Calculated properties

r2SCAN+rVV10 gives Y,Ta-codoped polar orthorhombic Hf0.5Zr0.5O2 (Pca2₁) with 6.25% Y and 6.25% Ta on the cation sites (uniform switching with polar-spacer interchange, (001) film, ε_biax = +2%, one quasirandom Hf14Zr14Y2Ta2O64 cell) (remark: not checked against measurements; the path passes a structure below both polar states) a polarisation switching barrier of 12.3 meV per formula unit.
rev-vdW-DF2 predicts that N-terminated ε-TaN(10-11) with subsurface interstitial S (1.2 S nm⁻², minimum-energy site for 2.15 Å ≤ depth ≤ 4.3 Å) has a lowest of the three vibrational frequencies of S (host atoms fixed) of 526 cm^-1, a median of the three sulfur vibration frequencies in the rigid-lattice approximation of 541 cm^-1 and a largest of the three sulfur vibration frequencies in the rigid-lattice approximation of 572 cm^-1.
r2SCAN gives Te-site-doped CdTe (F-43m) with 9.0×10²⁰ I atoms per cm³ (6.25% of that sublattice) (periodic dopant array, charge state q = 0, cell fixed to the undoped r2SCAN+rVV10 lattice, no SOC) (remark: not checked against measurements) a shift of the valence band maximum on doping, referenced to the host atomic cores of -0.099 eV, a spectral weight P_Km(k) of the valence band edge state of 95 %, a projection of the VBM state onto I of 1.6 %, a doping-induced conduction band edge shift (aligned at the host cores) of -0.090 eV, a Bloch character retained by the conduction band edge of 99 % and a fraction of the conduction band edge state on iodine of 1.8 %.
r2SCAN+rVV10 predicts that the band of the antisymmetric deformation of CH3 bonded to Si (4 modes per cell) at the reacting site before the step O-H* + O-SiMe2(NMe2)* → (O)2SiMe2* + HNMe2 (earlier: SiMe2(NMe2)2 binds at O-H and loses NMe2 as HNMe2) on amorphous InGaZnO4 with 6.9 OH/nm² (cell covering 1.2 square nanometres) (remark: such values missed their lab check in r2SCAN+rVV10; one small patch, and a learned potential made the glass) has an intensity-weighted average harmonic wavenumber of 1442 cm^-1 and a harmonic frequency ω of the deuterated analog (D for H) of 1039 cm^-1.
DD-r2SCAN gives Sc on Si's site in Si2N2O (space group Cmc21) (in its lowest form at each charge) (remark: not checked against measurements) a defect relaxation volume for q = 0 of 12.1 Å^3.
rev-vdW-DF2 gives the band of the O-H stretch of weakly hydrogen-bonded OH bonded to Si (the higher in wavenumber of 2 such; 4 modes per cell) at the reacting site after the step O-MoOCl3* + H2O → O-MoOCl2(OH)* + HCl (earlier: MoOCl4 binds at O-H and loses Cl as HCl) on Q³ α-cristobalite SiO2(101) surface (4.9 SiOH nm⁻²) (cell covering 1.6 square nanometres) (remark: such values missed their lab check in r2SCAN+rVV10; the product may have lower forms) an intensity-weighted average harmonic wavenumber of 3579 cm^-1.
PBEsol on HSE06 geometries predicts that a C-on-O substitution neighboring a Ta-on-Hf substitution (C_O–Ta_Hf) in monoclinic hafnium oxide (charge 0, spin 1/2, on the O site with 4 Hf at a mean 2.20 Å, about C1 symmetry, nucleus: Ta with 6 O at 1.96 to 2.26 Å and 1 C at 2.03 Å, part of the defect, 2.03 Å from the atom with the most spin) (remark: this charge is never the stable one) has a net spin within the atom's Voronoi cell of -0.001 electrons.
HSE06 on r2SCAN+rVV10 geometries predicts that zinc blende GaN with Ca on 25% of the cation sites and Sn on 25% of the cation sites (stress-free, one quasi-random Ga24Ca12Sn12N48 cell) (remark: this method missed its lab check) has a calculated energy band gap (counting any defect levels) of 1.17 eV.
LAK on r2SCAN geometries predicts that an O atom (bonded to 1 In and 3 Zn; 3.33 Å from the defect) at an O vacancy with one H 2.7 Å away (charge -1; as H on metal; the missing O was bonded to 1 In and 3 Zn; the metals nearest to the vacant site are Zn at 1.6 Å, Zn at 1.8 Å, In at 2.0 Å, Zn at 2.2 Å and Zn at 3.1 Å) in amorphous In-Ga-Zn oxide (In:Ga:Zn = 5:1:6) (remark: such values missed their lab check; a learned potential made the glass; it may ionize in a larger cell; metals trap two of the electrons, and in HSE06 such forms are almost never as stable as charge +1) has a ¹⁷O NMR quadrupolar coupling parameter C_Q of -2.70 MHz.
PBEsol ΔSCF on r2SCAN+rVV10 geometries predicts that a Hf atom (in C7H12HfNO; bonded to O, N and 5 C, and to 3 O of the surface) of the adsorbed product of the step O-Hf(C5H5)(NMe2)2* + H2O → O-Hf(C5H5)(NMe2)(OH)* + HNMe2 (earlier: HfCp(NMe2)3 binds at O-H and loses NMe2 as HNMe2) on hydroxylated hexagonal La2O3(0001) with a surface OH concentration of 10.0 × 10¹⁴ cm⁻² (at a coverage of 0.83/nm²) (remark: not checked against measurements; one of several forms of this termination; the surface is metastable, as it has a lower form; the product may have lower forms; a little less sure, as it converged slowly; less sure for a transition metal in a compound) has a ΔE_B(Hf 4f7/2) vs. gas-phase CpHf[N(CH3)2]3 (Hf bonded to 3 N and 5 C) of -0.75 eV.
optB88-vdW//rev-vdW-DF2 predicts that HCHO(ads) → CH2(ads) + O(ads) on Rh(111) with 1.3 nm⁻² of preadsorbed hexafluoroacetylacetonate (1.57 nm² cell, hfac: hexafluoroacetylacetonate) (remark: the same calculation in rev-vdW-DF2 missed its lab check on clean surfaces' barriers) has an activation barrier relative to the adsorbed reactant of 1.08 eV and a reverse barrier height, E_b,rev, from products at infinite separation on the surface of 1.21 eV.
r2SCAN predicts that an As vacancy neighboring an interstitial H atom (V_As–H_i) in zincblende gallium arsenide (space group F-43m) (net spin moment of 0 μB for the 0 charge state and 1 μB for the -1, metastable (not ground-state) structure at 0 and -1) (remark: one charge is never the lowest (negative U)) has a mass-weighted lattice relaxation ΔQ between the 0 and -1 charge states of 5.41 amu^½ Å and a ΔR_max between charge states 0 and -1 of 0.56 angstrom.
rev-vdW-DF2 predicts that H2 adsorbed on Al/Co-terminated CoAl(110) precovered with 3.3 I per nm² (0.91 nm² cell) (remark: this method missed its lab check on clean surfaces; an adsorbed state may be short-lived; only a state on top of the layer, and a chemisorbed one may have been missed; it may split as it lands) has a chemisorption or physisorption energy (negative if bound) of -0.06 eV.
PBEsol on HSE06 geometries predicts that an Os-on-In substitution (Os_In) in cubic indium oxide (charge +2, spin 3/2, on the In site with 6 O at a mean 2.18 Å, about S6 symmetry, nucleus: Os with 6 O at 1.97 to 1.98 Å, part of the defect and with the most spin) (remark: transition-metal guests' couplings missed their lab check; much of the isotropic part may be the PAW potential's error; the PAW potential made test molecules' isotropic parts too large; the orbital term is left out, and may be large; the isotropic part lacks core polarization) has a ¹⁸⁹Os isotropic hyperfine coupling constant of -153 MHz.
r2SCAN predicts that Ni diffusion by exchange with a vacancy in AlMo3 (space group Pm-3n) (at a Mo lattice site with a paired Mo vacancy, rich limits bounded by the pure elements or by spontaneously forming vacancies, no competing compounds included) (remark: this method missed its lab check; an upper bound; diffusion in real samples may be far faster) has an activation energy for diffusion including vacancy formation in the molybdenum-rich limit of 5.78 eV and an activation energy for diffusion including vacancy formation in the aluminum-rich limit of 5.43 eV.
HSE06 predicts that a S-on-O substitution (S_O) in HZO (space group Pc) (O site, 2 Hf + 2 Zr neighbours at a mean 2.19 Å, net moment 0 μB at charge +4 and 1 μB at charge +3, metastable form at charge +3) (remark: it has rearranged away from the named sites; one charge is never the lowest (negative U)) has a mass-weighted lattice relaxation ΔQ between the +4 and +3 charge states of 5.53 amu^½ Å and a ΔR_max between charge states +4 and +3 of 0.70 angstrom.
HSE06 on r2SCAN geometries gives InP (F-43m) with Sc on 3.12% of the In sites (6.1×10²⁰ cm⁻³) (periodic array of neutral dopants, at the undoped r2SCAN+rVV10 lattice, no spin-orbit coupling) (remark: not checked against measurements) a shift of the valence band maximum on doping, referenced to the host atomic cores of -0.069 eV, a spectral weight P_Km(k) of the valence band edge state of 96 %, a projection of the VBM state onto Sc of 2.2 %, a doping-induced conduction band edge shift (aligned at the host cores) of 0.063 eV, a Bloch character retained by the conduction band edge of 96 % and a fraction of the conduction band edge state on scandium of 0.2 %.
HSE06 ΔSCF on r2SCAN geometries gives a Ga atom (with a share of the trapped electrons; neighbours O at 1.90, 1.90, 2.02 and 2.18 Å; nearest metal In at 2.65 Å; 1.71 Å from the defect) at an O vacancy with one H 3.3 Å away (charge -1; as H on metal; the missing O was bonded to 1 In and 2 Ga; the metals nearest to the vacant site are In at 1.5 Å, Ga at 1.7 Å, Ga at 2.7 Å, Ga at 3.5 Å and In at 3.7 Å) in amorphous In-Ga-O with In:Ga = 1:1 (remark: not checked against measurements; a learned potential made the glass; metals trap two of the electrons, and in HSE06 such forms are almost never as stable as charge +1; without the cell's charged background, about 0.2 eV higher per unit of positive charge) a core-electron binding energy shift ΔCEBE of Ga 2p from the Ga mean in the defect-free film of -0.35 eV.
RPBE ΔSCF on r2SCAN+rVV10 geometries gives a surface Ru atom (bonded to 9 Ru, and to F of the adsorbate; 1.2 Å below the adsorbate-free surface's top heavy atom; one of 2 alike) beside intact adsorbed TiF4 on 0.25 ML O(hcp)/Ru(0001)-(2×2) (at a coverage of 0.99/nm²) (remark: its lab check passed, but had no case like this; a bond of the surface opens) a BE(Ru 3d5/2) relative to the Fermi edge with single-line experimental calibration of 279.78 eV and a Ru 3d5/2 relative binding energy (substrate line set to zero) of -0.21 eV.
B3LYP-D4/C-PCM with no outer waters gives aqueous [WO2(C4H4O5)(OH)]⁻ (distorted octahedral, singlet, ligand bound by 1 alcohol O and 2 carboxyl O, protonated at carboxyl O; ligand, in any protonation state: L-malate) an O–H bond length of the H with the most positive partial charge of 0.978 angstrom, a zero-point energy of 282.5 kJ mol⁻¹ and a W coordination number of 6.
harmonic transition-state theory on r2SCAN+rVV10//rev-vdW-DF2 gives the reaction AlCl3* → AlCl2* + Cl* on Al-terminated Al3Ta(110) precovered with 8.6 CH3 per nm² (1.4 nm² cell) (remark: the same calculation in rev-vdW-DF2 missed its lab check on clean surfaces' barriers; an adsorbed state may be short-lived; the layer has a lower arrangement that the search missed; no saddle was found on the path; may be too fast, as any rise to the separated fragments isn't counted) a log10(k_f/s⁻¹) at 200 °C of -5.1, a log10(k_f/s⁻¹) at 300 °C of -2.1 and a log10(k_f/s⁻¹) at 400 °C of 0.0.
rev-vdW-DF2 predicts that HCOO adsorbed on Ir(211) precovered with 1.6 hfac per nm² (1.82 nm² cell, hfac: hexafluoroacetylacetonate) (remark: this method missed its lab check on clean surfaces; the clean surface's cell may differ in width) has a ΔE_ads relative to the clean surface (positive = weaker adsorption) of -0.03 eV.
r2SCAN predicts that a single additional Ge atom in tantalum disilicide (space group P6222) (on a Si site, having kicked out the Si atom) has a magnetic moment on the Ge atom of 0 Bohr magnetons, a relaxation volume ΔV_rel of 20.2 Å^3, a minimum Ge-Si distance of 2.47 angstrom and a minimum Ge-Ta distance of 2.60 angstrom.
HSE06 gives a F-on-O substitution (F_O) in zircon (ZrSiO4) (charge 0, spin 1/2, about Cs symmetry, nucleus: Zr with 7 O at 2.06 to 2.28 Å and 1 F at 2.28 Å, 3.91 Å from the atom with the most spin) (remark: hardly checked against measurements for such a metal; this charge is never the stable one; the orbital term is left out, and may be large; the isotropic part lacks core polarization) a ⁹¹Zr dipolar hyperfine term T (A∥ = a_iso + 2T) of 1.24 MHz.
LAK on r2SCAN geometries predicts that an In atom (bonded to 6 O; to 5 O without the defect; 3.24 Å from the defect) at interstitial H (charge -1; as a hydroxyl; nearest metals Zn at 2.4 Å, In at 2.6 Å, In at 2.7 Å, Zn at 2.8 Å and In at 2.9 Å) in amorphous In-Zn-O with In:Zn = 2:1 (remark: such values missed their lab check, which had only other elements; a learned potential made the glass; it may ionize in a larger cell; metals trap two of the electrons, and in HSE06 such forms are almost never as stable as charge +1; includes a lasting rearrangement of the glass) has a ¹¹⁵In nuclear quadrupole coupling constant (C_Q) of 281 MHz.
dielectric-dependent range-separated hybrid r2SCAN predicts that Sn_Mo with adjacent adsorbed H in monolayer 2H-MoS2 without substrate has a favored charge state with the Fermi energy at the gap centre of 0.00 e, an upper end of the range of stable charges of 1 e and a most negative stable charge state of -1 e.
HSE06 gives substitutional Cl at the O site in a-InGaZnO with In:Ga:Zn = 1:4:1 (O site, first coordination shell in the undefected structure: 2 Ga (1.83, 1.87 Å) + 1 In (2.25 Å)) (remark: a learned potential made the glass; not checked against measurements; one site in one model) a Fermi level, counted upwards from the conduction band minimum, at which the ion takes two electrons and parts into a neutral O vacancy and a distant ion (charge +1) of 0.10 eV.
PBE0-D3(BJ)/SMD//B3LYP-D4 predicts that neutral aqueous hydrolysis of SiF3–OSi(OH)3 (a cluster mimicking SiO2) at the Si–O bond (+6 explicit H2O, pure H2O, associative) (remark: this method missed its lab check) has a complexation free energy at 25 °C (reactant complex minus separated reactants) of 4.6 kJ mol⁻¹, an activation free energy from the separated reactants to the first transition state (Si–O bond formation) at 25 °C of 12.8 kJ mol⁻¹, a Gibbs free energy of the first intermediate (adduct) relative to the separated reactants at 25 °C of -11.7 kJ mol⁻¹, a relative free energy at 25 °C of the adduct formed as the second intermediate, with the sum of the isolated reactants set to zero of -15.7 kJ mol⁻¹, a relative Gibbs energy of the third transition state (hydrogen transfer, 25 °C, separated reactants = 0) of 16.6 kJ mol⁻¹ and a free energy of adduct intermediate IM3 with respect to the isolated reactants at 25 °C of 13.8 kJ mol⁻¹.
HSE06+D3(BJ) gives a vacant O site near the amorphous SiO2/monolayer MoS2 interface (4.5 Å into the amorphous SiO2 from interface 1, total charge 0, reaction: Si-Si + a free H atom → Si• + H-Si, or a bridge of H) (remark: one path at one site in one model; may include a change elsewhere in the stack; not checked against measurements) a transition-state energy referenced to the bare neutral site and an isolated H atom of 0.04 eV and an energy of the final state relative to the neutral site alone and an isolated H atom of -0.72 eV.
rev-vdW-DF2//r2SCAN+rVV10 predicts that the reaction F* + H* → HF(g) (recombinative desorption) at two top atoms that face each other across a trough (Si-F and Si-H) on otherwise H-passivated Si(110) surface (cell cross-section 1.25 nm² parallel to the surface) (remark: not checked against measurements) has an overall reaction energy, products separated of 3.22 eV, a reaction energy with products still adsorbed of 2.98 eV and a desorption energy of the gas-phase product of 0.24 eV.
r2SCAN-D4/SMD//B3LYP-D4 predicts that the aqueous oxidation of the Ge-Ge bond of Ge(OH)2-Ge on an edge of a ten-atom cage cut from germanium and capped with H, as on a (100) face (a cluster model of germanium) by peracetic acid (stepwise oxidation mechanism, 3 additional explicit waters, etchant concentration 1 mol/L) (remark: this method missed its lab check; the change with temperature is unreliable; B3LYP-D4 and ωB97M-V disagree, so the saddle may be misplaced; ωB97M-V's barriers for Ge and SiGe are far above those from measured etch rates) has a per-bond log10 TST rate (rate in s⁻¹) for 1 M etchant at T = 80 °C of 2.2.
PW6B95-D3(BJ)//ωB97X-D3(BJ) gives the reactant complex of the gas-phase reaction Ru(C2H5)Cp(CO)2 + Si(OH)2(OSiH3)2 → Ru(OSi(OH)(OSiH3)2)Cp(CO)2 + C2H6 (singlet; second reactant: a molecular model of a geminal silanol; surface modeled: silica) (remark: not checked against measurements) a H_rel (298 K, separated reactants as zero) of -28.8 kJ mol⁻¹.